First-principles data

compound & space group & system & method & result \\
\hline
(010) monoclinic ordered Rb0.5K0.5N2 surface & No. 12 & 4.4 Å thick film & r2SCAN meta-GGA & near-Fermi-level density of states (DOS, window half-width ≈ 0.2 eV) 0.800 states/eV per atom \\
Rb2NaRhCl6 & P-3m1 & (10-10) surface, 18.0 Å film & DFT-LDA & CBM depth below vacuum 3.69 eV \\
hexagonal AlCoCu & No. 189 & - & r2SCAN meta-GGA & unit-cell edge length a 6.947 Å; unit cell dimension c 2.586 Å; crystallographic density Dx 6.889 g cm⁻³; mean nearest-neighbor separation 2.474 Å; mean Cu–neighbor distance (13 nearest neighbors) 2.617 Å \\
AgCu3In & P-1 & neutral Cu vacancy (site 1 of 4), 30-atom cell, from the pure elements & r2SCAN meta-GGA & defect formation enthalpy ΔHf 0.70 eV \\
(010) orthorhombic HfPd4Pt3 surface & No. 71 & 4.0 Å thick film & HSE06 hybrid DFT & WF 4.91 eV \\
(100) orthorhombic HNaSb2Sr3 surface & No. 71 & 9.4 Å thick film & DFT (PBEsol) & IP 2.55 eV \\
monoclinic Ba3Ga4Si2 & No. 12 & Si-site Al (Al_{Si}), 1 out of 6 & r2SCAN meta-GGA & near-Fermi-level density of states (DOS, window half-width ≈ 0.4 eV) 0.433 states/eV per atom \\
cubic AlSe8W4 & No. 216 & - & PET-MAD-S 1.6 (machine-learned potential) & volume 20.6 Å³/atom \\